DFT results

* the gas-phase ion-pair formation e⁻ + IrCp(thf) → IrCp⁻ + THF⁺ + e⁻, thf: tetrahydrofuran: ωB97M-V//ωB97X-D3(BJ) (remark: not checked against measurements; a ground state's spin is unsure) reaction threshold energy from thermochemistry at 0 K 9.36 eV